DFT results

Calculations on C5 Pb1 Si4 (space group Cm) with PBEsol yield a formation energy of 0.2 eV per atom.